First-principles data

Within DFT-r2SCAN, cobalt on Si sites in the tetragonal MoSi$_2$(110) / Ti-terminated TiN(111) coincidence interface (one solute atom per 0.71 nm², matched at 4:9 surface cells, rotated by 0.1°, TiN strained by 0.9% and 0.6%) (remark: not checked against measurements; an idealized interface, with no sites tried inside the TiN; the conductor would break within itself first) is found to have a free-surface segregation energy from a substitutional site in bulk MoSi2 (negative if bound) (solute on the TiN fracture surface) of -0.21 eV.

an Ti atom replacing Mo at the coincident-lattice interface between tetragonal MoSi$_2$(110) and the Si-terminated (111) face of 3C-SiC (one solute atom per 0.71 nm², matched at 4:9 surface cells, rotated by 0.1°, SiC strained by -2% and -2.3%) was studied in DFT-r2SCAN (remark: not checked against measurements; an idealized interface, with no sites tried inside the SiC; includes a transfer of charge that parted faces wouldn't have), where its free-surface segregation energy from a substitutional site in bulk MoSi2 (negative if bound) (solute on the SiC fracture surface) equals 1.01 eV.

Ti substituting for Mo at the coincidence interface of tetragonal MoSi$_2$(110) with bcc Ta(110) (one solute atom per 1.06 nm², matched at 3:7 surface cells, rotated by 24.7°, Ta strained by 1.4% and -3.1%) was studied in DFT-r2SCAN (remark: not checked against measurements; an idealized interface, with no sites tried inside the Ta; the conductor would break within itself first), where its free-surface segregation energy from a substitutional site in bulk MoSi2 (negative if bound) (solute on the MoSi2 fracture surface) equals -0.86 eV.